Simulation summary

At the r2SCAN level, tetragonal CaIn6Ga [#123] shows a PDOS(E_F) of calcium 3d orbitals per eV per atom of Ca of 0.40, a PDOS(E_F) of indium 5s orbitals per eV per atom of In of 0.099, a PDOS(E_F) of indium 5p orbitals per eV per atom of In of 0.29, a PDOS(E_F) of gallium 4s orbitals per eV per atom of Ga of 0.089 and a PDOS(E_F) of gallium 4p orbitals per eV per atom of Ga of 0.24. At the r2SCAN level, monoclinic Cu3Ag [#11] shows a PDOS(E_F) of copper 3d orbitals per eV per atom of Cu of 0.092 and a PDOS(E_F) of silver 4d orbitals per eV per atom of Ag of 0.047. At the r2SCAN level, Ca5In2Ge [I4/mcm] shows a PDOS(E_F) of calcium 3d orbitals per eV per atom of Ca of 0.45, a PDOS(E_F) of indium 5s orbitals per eV per atom of In of 0.027, a PDOS(E_F) of indium 5p orbitals per eV per atom of In of 0.98, a PDOS(E_F) of germanium 4s orbitals per eV per atom of Ge of 0.013 and a PDOS(E_F) of germanium 4p orbitals per eV per atom of Ge of 0.42. At the r²SCAN+U level, trigonal Ba3AgFe2O9 [#164] shows a PDOS(E_F) of silver 4d orbitals per eV per atom of Ag of 0.29, a PDOS(E_F) of barium 5d orbitals per eV per atom of Ba of 0.005, a PDOS(E_F) of iron 3d orbitals per eV per atom of Fe of 0.073 and a PDOS(E_F) of oxygen 2p orbitals per eV per atom of O of 0.24. At the r2SCAN level, orthorhombic CaMgPt2 [#47] shows a PDOS(E_F) of calcium 3d orbitals per eV per atom of Ca of 0.19 and a PDOS(E_F) of platinum 5d orbitals per eV per atom of Pt of 0.13. According to r2SCAN, monoclinic ScMg2Au6 [#15] has a PDOS(E_F) of scandium 3d orbitals per eV per atom of Sc of 0.73 and a PDOS(E_F) of gold 5d orbitals per eV per atom of Au of 0.076. According to r2SCAN, cubic MnCo3C [#221] has a PDOS(E_F) of manganese 3d orbitals per eV per atom of Mn of 0.14, a PDOS(E_F) of cobalt 3d orbitals per eV per atom of Co of 0.49 and a PDOS(E_F) of carbon 2p orbitals per eV per atom of C of 0.39. According to r2SCAN, orthorhombic BaIn2GaSn [#44] has a PDOS(E_F) of tin 5p orbitals per eV per atom of Sn of 0.17. According to r2SCAN, orthorhombic Ta2CoP [#38] has a PDOS(E_F) of tantalum 5d orbitals per eV per atom of Ta of 0.84, a PDOS(E_F) of cobalt 3d orbitals per eV per atom of Co of 1.09 and a PDOS(E_F) of phosphorus 3p orbitals per eV per atom of P of 0.12. At the r2SCAN level, tetragonal Hf2NbSn [#123] shows a PDOS(E_F) of hafnium 5d orbitals per eV per atom of Hf of 0.61, a PDOS(E_F) of niobium 4d orbitals per eV per atom of Nb of 0.90, a PDOS(E_F) of tin 5s orbitals per eV per atom of Sn of 0.009 and a PDOS(E_F) of tin 5p orbitals per eV per atom of Sn of 0.11. According to r2SCAN, La3Co [P63/mcm] has a PDOS(E_F) of lanthanum 5d orbitals per eV per atom of La of 1.14, a PDOS(E_F) of lanthanum 4f orbitals per eV per atom of La of 0.13 and a PDOS(E_F) of cobalt 3d orbitals per eV per atom of Co of 0.46. According to r2SCAN, orthorhombic La5Co2Al2 [#55] has a PDOS(E_F) of lanthanum 5d orbitals per eV per atom of La of 0.52, a PDOS(E_F) of lanthanum 4f orbitals per eV per atom of La of 0.082, a PDOS(E_F) of cobalt 3d orbitals per eV per atom of Co of 0.52 and a PDOS(E_F) of aluminum 3p orbitals per eV per atom of Al of 0.53. According to r2SCAN, trigonal Co2IrSb6 [#162] has a PDOS(E_F) of cobalt 3d orbitals per eV per atom of Co of 0.79, a PDOS(E_F) of iridium 5d orbitals per eV per atom of Ir of 0.29, a PDOS(E_F) of antimony 5s orbitals per eV per atom of Sb of 0.017 and a PDOS(E_F) of antimony 5p orbitals per eV per atom of Sb of 0.37. According to r2SCAN, Y3Co4 [Immm] has a PDOS(E_F) of yttrium 4d orbitals per eV per atom of Y of 0.20 and a PDOS(E_F) of cobalt 3d orbitals per eV per atom of Co of 0.19. At the r2SCAN level, tetragonal NaIrAs [#129] shows a PDOS(E_F) of iridium 5d orbitals per eV per atom of Ir of 0.72, a PDOS(E_F) of arsenic 4s orbitals per eV per atom of As of 0.090 and a PDOS(E_F) of arsenic 4p orbitals per eV per atom of As of 0.60. At the r2SCAN level, orthorhombic HfZrCo [#46] shows a PDOS(E_F) of hafnium 5d orbitals per eV per atom of Hf of 0.68, a PDOS(E_F) of zirconium 4d orbitals per eV per atom of Zr of 0.75 and a PDOS(E_F) of cobalt 3d orbitals per eV per atom of Co of 0.50.